Computed values

ZrTe5 (space group Cmcm), Sc substituting for Zr, 1 in 6; optB86b-vdW (remark: doubtful: it includes the strain energy of another functional's geometry); substitution energy 0.05 eV
Ga6InP7 (space group R3m), Al-on-Ga substitution (Al(Ga)) (site 1 of 6), 1 in 18; MACE-MPA-0 (machine-learned potential); substitution energy -0.40 eV
VInF3 (space group C2/m), (110) surface, 11.1 Å film; HSE06; magnetic moment 0.49 μB per atom
VTa5Si2 (space group P-4m2); MS1 (remark: doubtful: the cell and its end members may not have kept one structure); alloy formation enthalpy from the Pm-3n parent compounds V3Si and Ta3Si 21.98 meV/atom
Au2Nb (space group I4/mmm), (001) face, 6.0 Å film; HSE06; computed band gap E_g 0.00 eV
LiCaGaN2 (space group P21/c), Co substituting for Li, 25% Co; r2SCAN; unit-cell parameter a 5.829 Å; unit-cell parameter b 6.904 Å; lattice constant c 5.883 Å; average of the 7 shortest interatomic distances from the doping site 2.329 Å; relative change in volume per atom 1.073 %
4H-Ag (space group P63/mmc), Sn substituting for Ag (site 1 of 2), 1 in 36; PBEsol (remark: doubtful); substitution energy -0.53 eV
cubic Laves phase Co2Zr, La-on-Zr substitution (La(Zr)), 1 in 8; r2SCAN+rVV10; substitution energy 1.49 eV
PdCoY4 (space group C2/c), (110) face, 12.7 Å film; MACE-MPA-0 (machine-learned potential); surface energy 0.68 J/m^2
Al2Ga2Te5Se (space group P1); sX-LDA; computed band gap E_g 1.15 eV
Mn3C2 (space group R-3c); r2SCAN (remark: doubtful: two programs disagree under PBEsol); formation enthalpy -0.06 eV/atom
Zn14AgHf (space group Amm2), neutral vacancy on the Zn sublattice (V(Zn)) (next to 14 Zn), 32-atom cell, from the pure elements; r2SCAN; defect formation energy 0.12 eV
BiSc4SbS2 (space group C2/c); PBEsol; computed band gap E_g 0.00 eV
Pt2Ca (space group P63/mmc), (10-10) face, 9.3 Å film; SOGGA; average DOS within approximately ±0.2 eV of the Fermi level 0.773 states/eV per atom
K2Pb2Ge2O7 (space group P-3), (10-10) surface, 15.0 Å film; PBEsol; surface energy 0.58 J/m^2
Li4SrAs2 (space group R-3m), (11-20) surface, 8.7 Å film; LDA; E_vac − E_CBM 2.83 eV
SrRu2O6 (space group P-31m); HSE06; computed HOMO-LUMO energy gap ΔE_HL 0.099 eV
Pt2YMg (space group Fm-3m), (110) face, 4.7 Å film; r2SCAN; average DOS within approximately ±0.2 eV of the Fermi level 0.416 states/eV per atom
BaAg2Ge2 (space group I4/mmm), (100) surface, 4.6 Å film; PET-OMat-S (machine-learned potential); surface energy 0.65 J/m^2
Cu5Au2Pd4 (space group C2/m), (001) face, 11.6 Å film; HSE06; computed band gap E_g 0.00 eV
gamma-TiAl (space group P4/mmm), Ag substituting for Al, 1 in 16; PBEsol; average DOS within approximately ±0.4 eV of the Fermi level 0.906 states/eV per atom
Zn2Cu2MgSr (space group P-3m1), (11-20) face, 6.4 Å film; PBEsol (remark: doubtful); average DOS within approximately ±0.2 eV of the Fermi level 0.668 states/eV per atom
Cs2LiMnO4 (space group Cmc21), F substituting for O (site 2 of 3), 1 in 16; r2SCAN; net spin magnetisation per cell 9 Bohr magnetons; maximum local spin moment 2.385 Bohr magnetons
GaCdSbSe (space group R3m), (11-20) face, 15.1 Å film; r2SCAN; surface energy 0.43 J/m^2
Ti2PbO5 (space group Pmmn); r2SCAN; harmonic mean of the directional hole effective masses 1.552 mₑ
SrB2C2 (space group I4/mcm), (100) face, 10.8 Å film; HSE06; mean nearest-neighbour distance 1.739 Å; slab thickness between the outermost nuclei 9.724 Å; minimum atomic pair distance r_min 1.415 Å
Na3B20 (space group P2/m); HISS; average DOS within approximately ±0.4 eV of the Fermi level 0.062 states/eV per atom
δ-AuSn (space group P63/mmc); r2SCAN; average DOS within approximately ±0.4 eV of the Fermi level 0.328 states/eV per atom
SnRhZr (space group P-62c), Bi-on-Sn substitution (Bi(Sn)), 1 in 12; r2SCAN; average DOS within approximately ±0.4 eV of the Fermi level 0.357 states/eV per atom
NiPdHf2Si2 (space group R3m); LDA; cell volume per atom 16.5 Å³/atom
FeTaB (space group P-62m); PBEsol; unit-cell parameter a 5.906 Å; lattice constant c 3.176 Å; mass density 12.86 g/cm³; mean nearest-neighbour distance 2.251 Å; minimum atomic pair distance r_min 2.125 Å; vs measured: a = 5.984, c = 3.195 Å (ZrNiAl type, X-ray diffraction)
Sn4Ge6S2Te7Se (space group Pm); MVS; median of the energy distribution of optical transitions 1.854 eV